Calculated properties

## surface reaction H2O_ads → OH_ads + H_ads on C54-type TiSi2(131) terminated by both Si and Ti atoms (axis convention a < b < c)
harmonic transition-state theory on r2SCAN+rVV10//rev-vdW-DF2 results
remark: the same calculation in rev-vdW-DF2 missed its lab check on barriers
log10 of the forward rate constant in s⁻¹ at 200 °C: 8.3
log10 of the forward rate constant in s⁻¹ at 300 °C: 9.0
log10 of the forward rate constant in s⁻¹ at 400 °C: 9.5
log10 of the reverse rate constant in s⁻¹ at 300 °C, per site at unit coverages: 2.8
log10 of the reaction probability per incident gas molecule at 300 °C: 0.0